DFT results

* Zr6Ru7Ga16 (Fm-3m): DFT-r2SCAN B0 150 GPa
* BaAgZnF6 (C2): DFT-r2SCAN B0 56 GPa
* LaIrPtGa5 (Imm2): DFT-r2SCAN B0 103 GPa
* Sc5Ni4Ga (P4/mmm): DFT-r2SCAN B0 109 GPa
* Eu4Bi2O (I4/mmm): r2SCAN+rVV10 B0 48 GPa
* Ca10Ge6F (I-42m): DFT-r2SCAN B0 44 GPa
* MgInSn6 (P4/mmm): DFT-r2SCAN B0 50 GPa
* NbS4I (C2/c): r2SCAN+rVV10 B0 22 GPa